Sr3Cd2As2Se2 (R-3m) by r²SCAN+rVV10 -> theoretical density 5.31 g cm⁻³, E_compound − E_competing phases 2 meV per atom, cohesion energy 3.72 eV atom⁻¹
Ba7Al2Se9 (P312) by r²SCAN+rVV10 -> E_form -1.98 eV atom⁻¹
Fe2O3(001) surface (C2/m) by DFT-r2SCAN -> surface energy γ 0.72 J m⁻²; vs measured: Fe2O3 (R-3c): mean surface energy = 1.357 J/m²
LaGaTe2 (R-3m) by DFT-r2SCAN -> V/N 34.8 A^3/atom
ZnGe2P2 (I41/amd), neutral Zn vacancy (VZn) by DFT-r2SCAN -> total magnetic moment change ΔM upon vacancy formation 0.00 μB
BiReO5 (P212121) by DFT-r2SCAN -> total magnetic moment per atom 0.00 μB/atom
Cs2Ca2BiSb (Pmma) by r²SCAN+rVV10 -> total magnetic moment per atom 0.00 μB/atom
BaSrZrO4 (P-421m) by DFT-r2SCAN -> V/N 16.2 A^3/atom